[r2SCAN+U+rVV10] Ni2SnRuO6 [R3]: density = 6.79 g/cm³, energy above competing phases = 94 meV/atom